Calculated properties

Ta at the hcp Ru Σ7(0001) twist boundary (on Ru sites, solute coverage 2.26 atoms/nm²) was studied in LAK + Landauer transport (remark: the same calculation in r2SCAN missed its lab check on pure metals' clean boundaries; the solute changed the boundary's structure; may not be converged), where its excess specific resistance relative to the clean boundary equals 0.086 fΩ m², its RA equals 0.719 fΩ m², its 1 − T̄ (T̄ = mean electron transmission probability) equals 54.9 % and its Landauer conductance per unit area equals 0.7639 ×10¹⁵ S/m².

Ni at the Σ3 symmetric tilt GB (coherent twin, plane (112), axis [1-10]) in bcc Mo (on Mo sites, solute coverage 8.22 atoms/nm²) was studied in PBEsol + Landauer transport (remark: the same calculation in r2SCAN missed its lab check on pure metals' clean boundaries; may not be converged), where its excess specific resistance relative to the clean boundary equals 0.137 fΩ m², its RA equals 0.786 fΩ m², its 1 − T̄ (T̄ = mean electron transmission probability) equals 49.4 % and its Landauer conductance per unit area equals 0.6285 ×10¹⁵ S/m².

Within r²SCAN + Landauer transport, Cu at the Σ5 (210)[001] symmetric tilt grain boundary in fcc Rh (on Rh sites, solute coverage 3.1 atoms/nm²) (remark: this method missed its lab check on pure metals' clean boundaries; may not be converged) is found to have an excess specific resistance relative to the clean boundary of 0.132 fΩ m², a RA of 0.441 fΩ m², a 1 − T̄ (T̄ = mean electron transmission probability) of 50.9 % and a Landauer conductance per unit area of 1.155 ×10¹⁵ S/m².

Mn at the symmetric Σ11 (113)[1-10] tilt GB in face-centered cubic Cu (on Cu sites, solute coverage 4.72 atoms/nm²) was studied in r²SCAN + Landauer transport (remark: this method missed its lab check on pure metals' clean boundaries; what a magnetic solute adds depends strongly on the functional; may not be converged), where its excess specific resistance relative to the clean boundary equals 0.144 fΩ m², its RA equals 0.209 fΩ m², its 1 − T̄ (T̄ = mean electron transmission probability) equals 19.2 % and its Landauer conductance per unit area equals 0.9170 ×10¹⁵ S/m².

C_i at the Σ9(221)[1-10] STGB in NiAl (CsCl type) (1.35 solute atoms/nm²) was studied in PBEsol + Landauer transport (remark: the same calculation in r2SCAN missed its lab check on pure metals' clean boundaries; a lower structure may exist; may not be converged), where its excess specific resistance relative to the clean boundary equals 0.010 fΩ m², its RA equals 1.07 fΩ m², its 1 − T̄ (T̄ = mean electron transmission probability) equals 53.3 % and its Landauer conductance per unit area equals 0.4966 ×10¹⁵ S/m².

Sn substituting for Al at the Σ3 (112)[1-10] symmetric tilt grain boundary in CsCl-type RuAl (4.59 solute atoms/nm²) was studied in PBEsol + Landauer transport (remark: the same calculation in r2SCAN missed its lab check on pure metals' clean boundaries; the functionals differ widely on the added resistance; may not be converged), where its excess specific resistance relative to the clean boundary equals 0.036 fΩ m², its RA equals 0.658 fΩ m², its 1 − T̄ (T̄ = mean electron transmission probability) equals 47.4 % and its Landauer conductance per unit area equals 0.7198 ×10¹⁵ S/m².

Within LAK + Landauer transport, Ti at the symmetric Σ11 (113)[1-10] tilt GB in face-centered cubic Ir (on Ir sites, solute coverage 8.16 atoms/nm²) (remark: the same calculation in r2SCAN missed its lab check on pure metals' clean boundaries; the solute hardly binds there; the solute's site lies off the boundary plane; may not be converged) is found to have an excess specific resistance relative to the clean boundary of 1.02 fΩ m², a RA of 1.32 fΩ m², a 1 − T̄ (T̄ = mean electron transmission probability) of 72.5 % and a Landauer conductance per unit area of 0.5506 ×10¹⁵ S/m².